First-principles data

r2SCAN run on CaBi2Ta2O9 (Cmc21) finished: highest phonon frequency ω_max = 902 cm-1, mean vibrational frequency = 323 cm-1, Debye temperature θD from the average phonon frequency = 620 K, maximum phonon gap = 10 cm-1, energy of zero-point lattice vibrations = 60.1 meV atom⁻¹, heat capacity per unit mass at constant volume and 298 K = 0.288 kJ/(kg K)
r²SCAN+rVV10 run on SnSeS (P63mc) finished: highest phonon frequency ω_max = 328 cm-1, mean vibrational frequency = 172 cm-1, Debye temperature θD from the average phonon frequency = 329 K, maximum phonon gap = 8 cm-1, energy of zero-point lattice vibrations = 31.9 meV atom⁻¹, heat capacity per unit mass at constant volume and 298 K = 0.305 kJ/(kg K)
r2SCAN run on AlNbO4 (P2/c) finished: highest phonon frequency ω_max = 882 cm-1, highest long-wavelength LO phonon frequency ωLO = 875 cm-1, mean vibrational frequency = 431 cm-1, Debye temperature θD from the average phonon frequency = 826 K, maximum phonon gap = 0 cm-1, energy of zero-point lattice vibrations = 80.1 meV atom⁻¹
r2SCAN run on Cu2In2SeS3 (C2) (remark: may be too low, without LO-TO splitting) finished: highest phonon frequency ω_max = 321 cm-1